Simulation summary

LAK on r2SCAN geometries run on non-crystalline InGaZnO₄, O atom (bonded to 2 In and 1 Ga; to 2 In and 2 Ga without the defect; 3.27 Å from the defect) at an O vacancy (charge +2; the missing O was bonded to 1 Ga and 3 Zn; nearest metals Zn at 2.1 Å, Zn at 2.6 Å, Zn at 2.7 Å, Ga at 2.9 Å and In at 3.5 Å) (remark: such values missed their lab check; a learned potential made the glass) finished: quadrupole coupling C_Q of ¹⁷O = 4.15 MHz